compound & space group & functional & bare intraband plasma frequency ħω_p [eV] & smallest eigenvalue of the unscreened plasma frequency tensor [eV] & energy of the lowest plasmon mode [eV] & plasmonic FOM (−Re ε/Im ε) at 633 nm & fraction of incident sunlight absorbed by an opaque specimen [%] & daylight transmittance of a 10 nm film [%] \\
\hline
ordered CaPt$_{2}$Ge$_{1.5}$Si$_{0.5}$ & P-4m2, #115 & r2SCAN meta-GGA & 4.86 & 2.04 & 16.25 & 0.81 & 35 & 38 \\